Simulation summary

When MgGa2GeN4 (Pmn21) is calculated with r²SCAN+U, scaled to measurement, the energy of Mn²⁺'s emission from r2SCAN+U is 2.24 eV.
We ran r²SCAN+U, scaled to measurement on BaCaAlO3Cl (P4/nmm) (ion: Mn2+, site: Ca) and found that its energy of Mn²⁺'s emission from r2SCAN+U is 1.621 eV.
When Ca2CdTeO6 (P21/c) is calculated with r²SCAN+U, scaled to measurement, the energy of Mn²⁺'s emission from r2SCAN+U is 2.06 eV.
We ran r²SCAN+U, scaled to measurement on Ca3Al2O6 (R3) and found that its energy of Mn²⁺'s emission from r2SCAN+U is 1.72 eV.
We ran r²SCAN+U, scaled to measurement on Ca2Ga2O2Se3 (Pnma) (ion: Mn2+) and found that its energy of Mn²⁺'s emission from r2SCAN+U is 1.88 eV.
When Ca2AlO3I (P4/nmm) (ion: Mn2+) is calculated with r²SCAN+U, scaled to measurement, the energy of Mn²⁺'s emission from r2SCAN+U is 1.893 eV.
When BaYZn3GaO7 (P63mc) is calculated with r²SCAN+U, scaled to measurement, the energy of Mn²⁺'s emission from r2SCAN+U is 2.25 eV.
When Cd4BeS5 (I-4) is calculated with r²SCAN+U, scaled to measurement, the energy of Mn²⁺'s emission from r2SCAN+U is 2.16 eV.
We ran r²SCAN+U, scaled to measurement on CdZn2S3 (Cc) (ion: Mn2+, site: Zn) and found that its energy of Mn²⁺'s emission from r2SCAN+U is 2.147 eV.
When CaGe(BO3)2 (R-3) is calculated with r²SCAN+U, scaled to measurement, the energy of Mn²⁺'s emission from r2SCAN+U is 2.33 eV.
When Mg2Sn3O8 (P63mc) is calculated with r²SCAN+U, scaled to measurement, the energy of Mn²⁺'s emission from r2SCAN+U is 2.14 eV.
We ran r²SCAN+U, scaled to measurement on MgZn4Se5 (I-4) and found that its energy of Mn²⁺'s emission from r2SCAN+U is 2.26 eV.
When MgCdSe2 (P-4m2) is calculated with r²SCAN+U, scaled to measurement, the energy of Mn²⁺'s emission from r2SCAN+U is 2.21 eV.
When Li2MgF4 (P4122) (ion: Mn2+) is calculated with r²SCAN+U, scaled to measurement, the energy of Mn²⁺'s emission from r2SCAN+U is 1.94 eV.
We ran r²SCAN+U, scaled to measurement on MgZnSe2 (Pmn21) and found that its energy of Mn²⁺'s emission from r2SCAN+U is 2.33 eV.
We ran r²SCAN+U, scaled to measurement on TlCaI3 (Cmcm) and found that its energy of Mn²⁺'s emission from r2SCAN+U is 2.04 eV.
When Ca3Al3SbSi2O14 (P321) is calculated with r²SCAN+U, scaled to measurement, the energy of Mn²⁺'s emission from r2SCAN+U is 1.96 eV.
We ran r²SCAN+U, scaled to measurement on orthorhombic CsCaI3 (Pnma) (ion: Mn2+) and found that its energy of Mn²⁺'s emission from r2SCAN+U is 2.159 eV.
We ran r²SCAN+U, scaled to measurement on MgAl2GeN4 (I-42m) and found that its energy of Mn²⁺'s emission from r2SCAN+U is 2.27 eV.
We ran r²SCAN+U, scaled to measurement on Ca4YO(BO3)3 (Cm) and found that its energy of Mn²⁺'s emission from r2SCAN+U is 2.05 eV.
When BaMg2O3 (Cmc21) is calculated with r²SCAN+U, scaled to measurement, the energy of Mn²⁺'s emission from r2SCAN+U is 2.32 eV.
We ran r²SCAN+U, scaled to measurement on Mg2O(OH)2 (P-3m1) and found that its energy of Mn²⁺'s emission from r2SCAN+U is 1.61 eV.
We ran r²SCAN+U, scaled to measurement on CaTeO4 (Pbcn) and found that its energy of Mn²⁺'s emission from r2SCAN+U is 2.19 eV.
We ran r²SCAN+U, scaled to measurement on Mg2HgZnS4 (I-42m) and found that its energy of Mn²⁺'s emission from r2SCAN+U is 2.16 eV.